First-principles data

Within r2SCAN+U, a neutral Ti vacancy in Y3TiO6 (Ia-3) is found to have a M_tot(with vacancy) − M_tot(pristine) of -4 μB. Within r2SCAN+rVV10, a neutral Cu vacancy in Hf4PdCu (P4/mmm) is found to have a M_tot(with vacancy) − M_tot(pristine) of 0.00 μB. A neutral O-site vacancy (VO) in Li3ScHfO5 (No. 8) was studied in r²SCAN, where its M_tot(with vacancy) − M_tot(pristine) equals 0.00 μB. Within r²SCAN, a neutral O-site vacancy (VO) in Y3BiO7 (No. 2) is found to have a M_tot(with vacancy) − M_tot(pristine) of 0.00 μB.